La2Co17C3 (space group R-3m, #166); DFT-PBE; cell volume per atom: 12.1 Å^3/atom